[r2SCAN] gamma′-Fe3PtN: plasma frequency = 4.00 eV, rms Fermi velocity = 3.25 ×10⁵ m/s, resistivity times mean free path = 11.0 ×10⁻¹⁶ Ω m², spin polarisation of current = -27 %
[r2SCAN] Cr23C6-type Fe23B6 in Fm-3m, no. 225: plasma frequency = 2.60 eV, rms Fermi velocity = 2.39 ×10⁵ m/s, resistivity times mean free path = 21.9 ×10⁻¹⁶ Ω m², spin polarisation of current = 62 %
[r2SCAN] BaPd3Sb2 in C2/m, no. 12: plasma frequency = 3.36 eV, rms Fermi velocity = 4.82 ×10⁵ m/s, resistivity times mean free path = 22.1 ×10⁻¹⁶ Ω m², lowest plasma frequency = 2.01 eV, highest plasma frequency = 4.93 eV, resistivity times mean free path along best axis = 10.8 ×10⁻¹⁶ Ω m²
[r2SCAN] Sc8CoPd2 in C2/m, no. 12: plasma frequency = 1.77 eV, rms Fermi velocity = 1.64 ×10⁵ m/s, resistivity times mean free path = 28.1 ×10⁻¹⁶ Ω m², lowest plasma frequency = 1.48 eV, highest plasma frequency = 1.99 eV, resistivity times mean free path along best axis = 22.2 ×10⁻¹⁶ Ω m²
[r2SCAN] HfV6Ga6 in Immm, no. 71: plasma frequency = 2.67 eV, rms Fermi velocity = 2.83 ×10⁵ m/s, resistivity times mean free path = 21.1 ×10⁻¹⁶ Ω m², lowest plasma frequency = 2.17 eV, highest plasma frequency = 3.13 eV, resistivity times mean free path along best axis = 15.5 ×10⁻¹⁶ Ω m²
[r2SCAN] Y3PdN in Cmcm, no. 63: plasma frequency = 2.55 eV, rms Fermi velocity = 3.05 ×10⁵ m/s, resistivity times mean free path = 25.2 ×10⁻¹⁶ Ω m², lowest plasma frequency = 1.38 eV, highest plasma frequency = 3.37 eV, resistivity times mean free path along best axis = 16.2 ×10⁻¹⁶ Ω m²
[r2SCAN] MnNi7Bi2As2 in I4/mmm, no. 139: plasma frequency = 4.22 eV, rms Fermi velocity = 4.77 ×10⁵ m/s, resistivity times mean free path = 15.0 ×10⁻¹⁶ Ω m², lowest plasma frequency = 2.67 eV, highest plasma frequency = 4.81 eV, resistivity times mean free path along best axis = 11.8 ×10⁻¹⁶ Ω m²
[r2SCAN] ZnMnTiS4 in Imma, no. 74: plasma frequency = 1.72 eV, rms Fermi velocity = 2.77 ×10⁵ m/s, resistivity times mean free path = 47.0 ×10⁻¹⁶ Ω m², lowest plasma frequency = 1.59 eV, highest plasma frequency = 1.83 eV, resistivity times mean free path along best axis = 41.5 ×10⁻¹⁶ Ω m²
[r2SCAN] AgZn4Ga2 in P1, no. 1: plasma frequency = 5.15 eV, rms Fermi velocity = 8.25 ×10⁵ m/s, resistivity times mean free path = 16.3 ×10⁻¹⁶ Ω m², lowest plasma frequency = 4.29 eV, highest plasma frequency = 6.19 eV, resistivity times mean free path along best axis = 12.0 ×10⁻¹⁶ Ω m²
[r2SCAN] Mg2Au2Zn in Immm, no. 71: plasma frequency = 7.42 eV, rms Fermi velocity = 10.7 ×10⁵ m/s, resistivity times mean free path = 10.0 ×10⁻¹⁶ Ω m², lowest plasma frequency = 6.31 eV, highest plasma frequency = 8.46 eV, resistivity times mean free path along best axis = 8.29 ×10⁻¹⁶ Ω m²
[r2SCAN] Ba3Ag2Si4 in C2/m: plasma frequency = 2.53 eV, rms Fermi velocity = 3.55 ×10⁵ m/s, resistivity times mean free path = 33.0 ×10⁻¹⁶ Ω m², lowest plasma frequency = 1.15 eV, highest plasma frequency = 3.74 eV, resistivity times mean free path along best axis = 18.5 ×10⁻¹⁶ Ω m²
[r2SCAN] Fe3Pt7 in C2/m, no. 12: plasma frequency = 3.64 eV, rms Fermi velocity = 3.69 ×10⁵ m/s, resistivity times mean free path = 17.5 ×10⁻¹⁶ Ω m², lowest plasma frequency = 3.36 eV, highest plasma frequency = 4.05 eV, resistivity times mean free path along best axis = 15.6 ×10⁻¹⁶ Ω m²
[r2SCAN] Ti2NbNi2 in P4/mbm: plasma frequency = 3.11 eV, rms Fermi velocity = 2.73 ×10⁵ m/s, resistivity times mean free path = 15.0 ×10⁻¹⁶ Ω m², lowest plasma frequency = 2.24 eV, highest plasma frequency = 4.36 eV, resistivity times mean free path along best axis = 8.53 ×10⁻¹⁶ Ω m²
[r2SCAN] BaMgAl2Sn in Imm2: plasma frequency = 2.41 eV, rms Fermi velocity = 4.78 ×10⁵ m/s, resistivity times mean free path = 43.9 ×10⁻¹⁶ Ω m², lowest plasma frequency = 1.95 eV, highest plasma frequency = 2.72 eV, resistivity times mean free path along best axis = 37.8 ×10⁻¹⁶ Ω m²
[r2SCAN] NiPtAg2 in P4mm, no. 99: plasma frequency = 4.87 eV, rms Fermi velocity = 4.96 ×10⁵ m/s, resistivity times mean free path = 11.9 ×10⁻¹⁶ Ω m², lowest plasma frequency = 3.37 eV, highest plasma frequency = 5.46 eV, resistivity times mean free path along best axis = 9.22 ×10⁻¹⁶ Ω m²
[r2SCAN] Hf5TaFe4 in P4/mmm, no. 123: plasma frequency = 3.55 eV, rms Fermi velocity = 3.97 ×10⁵ m/s, resistivity times mean free path = 16.5 ×10⁻¹⁶ Ω m², lowest plasma frequency = 1.51 eV, highest plasma frequency = 4.21 eV, resistivity times mean free path along best axis = 11.8 ×10⁻¹⁶ Ω m²